DFT results

We ran DFT (PBEsol) on grain boundary diffusion of N in bcc Ta along the Σ3(112)[1-10] symmetric tilt boundary (remark: the same calculation in r2SCAN missed its lab check) and found that its energy difference between substitutional N and the most stable state of N there is 2.90 eV and its ΔE(N_i) relative to the most stable N state there is 0.00 eV.